First-principles data

According to rev-vdW-DF2, TiNbSn<sub>2</sub>As<sub>2</sub> (P4mm, No. 99) has a density of states within about 0.2 eV of the Fermi energy of 0.346 states/eV per atom.

At the DFT-PBEsol level, TaPt<sub>7</sub> (C2/m, No. 12) shows an average volume per atom of 15.2 Å3/atom.

At the vdW-DF level, In<sub>2</sub>Au<sub>4</sub>BiSb (Amm2, No. 38) (ε_[010] = -0.8%, uniaxial) shows a theoretical energy gap of 0.00 eV.

At the AM05 level, Ti<sub>3</sub>Cr<sub>5</sub> (Im-3m, No. 229) (remark: doubtful: it includes the strain energy of another functional's geometry) shows a ΔH<sub>f</sub> of 0.10 eV atom⁻¹.

According to DFT-r2SCAN, CoIn<sub>2</sub> (Fddd, No. 70) (ε_[001] = -0.75%, uniaxial) has a theoretical energy gap of 0.00 eV.

At the SevenNet-l3i5 (machine-learned potential) level, MgSc<sub>3</sub>Se (Cmcm, No. 63) (remark: doubtful: it relaxed to a cell whose proportions differ from the given one's by over 8%) shows a polycrystalline shear modulus in the Voigt-Reuss-Hill approximation of 21.50 GPa, an isotropic Young's modulus in the Voigt–Reuss–Hill (VRH) scheme of 58.74 GPa, an isotropic Poisson ratio (VRH) of 0.366, an isotropic aggregate V<sub>P</sub> of 5.429 km/s, a transverse elastic wave velocity in the polycrystal of 2.494 km/s and a Debye temperature from elastic constants of 294.7 K.

According to PET-MAD-S 1.6 (machine-learned potential), NaSnSb (P63mc) has a ΔH<sub>f</sub> of -0.33 eV atom⁻¹.

At the DFT-HSE06 level, LiCd<sub>2</sub>InSe<sub>4</sub> (I-42m, No. 121) ((001) biaxial strain, ε = -3%) shows an effective mass of electrons of 0.17 mₑ.